Calculated properties

According to LDA, HfZrN2 (P-6m2, #187) (remark: doubtful) has an average electron speed at the Fermi level of 4.878 10⁵ m/s.
At the LDA level, a (100) slab of Zn5S4Te (I-4m2, #119) (3.9 Å thick film) (remark: doubtful: the cells may differ in a second way, such as a distortion that only some of them made, so their differences needn't come from the stated change) shows a theoretical band gap of 1.8 eV.